## LaAsO3 in P21/c
r²SCAN results
high-frequency dielectric constant ε_∞ (r2SCAN): 4.26

## ThRhSb in F-43m
r²SCAN results
high-frequency dielectric constant ε_∞ (r2SCAN): 17.99

## SrYCuS₃ in Pnma, no. 62
r²SCAN results
high-frequency dielectric constant ε_∞ (r2SCAN): 5.95

## ScAlO₃ perovskite
r²SCAN results
high-frequency dielectric constant ε_∞ (r2SCAN): 4.11